{"compound": "amorphous In-Ga-Zn-O (In:Ga:Zn = 2:1:3)", "system": "O atom (bonded to 1 In, 1 Ga and 2 Zn; 2.64 Å from the defect) at an O vacancy holding two H (charge +2; as one H on metal and a hydroxyl; the missing O was bonded to 1 In and 3 Zn; nearest metals Zn at 1.7 Å, Zn at 2.2 Å, Zn at 2.2 Å, In at 2.5 Å and Zn at 3.0 Å)", "method": "HSE06 on r2SCAN geometries", "remark": "such values missed their lab check; a learned potential made the glass", "NQCC C_Q for ¹⁷O [MHz]": 3.41}
{"compound": "gas-phase reaction Ga(CF3)Cl2 → GaCl2 + CF3", "method": "a collision-limit estimate on ωB97M(2)//PBE0-D3(BJ)", "remark": "not checked against measurements", "log10(k∞,max/s⁻¹) at 200 °C": -12.8, "log10(k∞,max/s⁻¹) at 300 °C": -7.4, "log10(k∞,max/s⁻¹) at 400 °C": -3.6}
{"compound": "amorphous In2O3", "system": "O atom (neighbours In at 2.08 Å (which has 5 O), In at 2.28 Å (6 O), In at 2.32 Å (6 O), In at 2.52 Å (6 O)), defect-free, quenched sample 2, 1 eV broadening, energy scale calibrated to ZnO's measured peak", "method": "r2SCAN with half a core hole", "remark": "not checked against measurements; a learned potential made the glass", "oxygen K-edge photoabsorption cross section at peak 1 of 4 [Mb]": 0.79, "O K-edge XAS intensity at the top of peak 2 of 4 (as a cross section) [Mb]": 1.07, "σ_peak (O K-edge XAS, peak 3 of 4) [Mb]": 1.02, "σ_peak (O K-edge, peak 4 of 4) [Mb]": 0.37}
{"compound": "gaseous CHClI2", "system": "name: chlorodiiodomethane", "method": "binary-encounter-Bethe (BEB) theory on Hartree-Fock orbitals with an ωB97M-V threshold", "remark": "not checked against measurements", "electron-impact TICS at 10 eV [Å²]": 0.138, "electron-impact TICS at 12 eV [Å²]": 1.31, "electron-impact TICS at 15 eV [Å²]": 3.84, "electron-impact TICS at 20 eV [Å²]": 7.64, "electron-impact TICS at 30 eV [Å²]": 12.1, "electron-impact TICS at 50 eV [Å²]": 15.1}